Simulation summary

Within r2SCAN+rVV10 on rescaled rev-vdW-DF2 geometries, an interstitial F atom just below the stepped (211) surface of rhodium (4 F* per cell, areal density 5.6 nm⁻², weakest-binding one moved to its minimum-energy site 2.15–4.3 Å under the surface, other F* staying adsorbed) (remark: the same calculation in rev-vdW-DF2 missed its lab check on pure metals; the slab may have a lower magnetic state) is found to have a relative energy (on-surface fluorine taken as zero) of 4.76 eV.
Within BEEF-vdW on rescaled rev-vdW-DF2 geometries, interstitial F in the subsurface of Al-terminated RuAl(100) (4 F* per cell, areal density 5.6 nm⁻², weakest-binding one moved to its minimum-energy site 2.15–4.3 Å under the surface, other F* staying adsorbed) (remark: the same calculation in rev-vdW-DF2 missed its lab check on pure metals; reference state: has an imaginary mode, so a lower structure may lie near) is found to have a relative energy (on-surface fluorine taken as zero) of 5.09 eV.
Within RPBE on rescaled rev-vdW-DF2 geometries, F at a subsurface interstitial site of Cu(111) (5.9 F/nm² adlayer (3 per cell), weakest-bound atom placed in its most stable position at most 2.15 Å beneath the surface, all others adsorbed) (remark: the same calculation in rev-vdW-DF2 missed its lab check on pure metals; a host atom moved far off its site; metastable, as a structure with another adatom moved lies lower) is found to have a relative energy (on-surface fluorine taken as zero) of 2.26 eV.
interstitially dissolved F in the subsurface region of NiSi(010) terminated by Ni and Si (lattice parameters b < a < c, adsorbed F at 10.4 atoms/nm² (6 per cell), the weakest-bound one placed in its lowest-energy site 2.15 to 4.3 Å deep, others left on the surface) was studied in r2SCAN+rVV10 on rescaled rev-vdW-DF2 geometries (remark: the same calculation in rev-vdW-DF2 missed its lab check on pure metals; a whole plane shifted sideways, so it may depend on the slab's size; metastable, as a structure with a displaced host atom lies lower; reference state: metastable, as a structure with a displaced host atom lies lower), where its relative energy (on-surface fluorine taken as zero) equals 3.92 eV.